When the (110) face of hafnium tantalum tungsten silicide (HfTaW₂Si₂) (space group No. 42) (8.7-Å-thick slab) is calculated with HISS, the density of electronic states g(E) within roughly 0.2 eV on either side of the Fermi level is 0.507 states/eV per atom.
When Pd2Pt7AuAg (space group Cm) is calculated with r2SCAN, the formation energy from the elements is 0.01 eV atom⁻¹.
When the Co-Ni-Ga compound CoNi₂Ga (space group No. 123) is calculated with PBEsol, the density of electronic states g(E) within roughly 0.4 eV on either side of the Fermi level is 1.175 states/eV per atom, the spin polarization near E_F is -54.38 %, the maximum site-projected spin moment is 1.198 μB, the MCA energy (positive for easy-axis anisotropy) is 0.084 meV/atom, the K_u is 1.222 MJ/m³ and the local orbital moment on the most magnetic species is 0.084 μB.
When neutral V_Sc in Mg-Sc-Au-Zn compound Mg₃Sc₂Au₂Zn (space group No. 115) (32 atoms per supercell) is calculated with r2SCAN, the density of electronic states g(E) within roughly 0.4 eV on either side of the Fermi level is 0.525 states/eV per atom.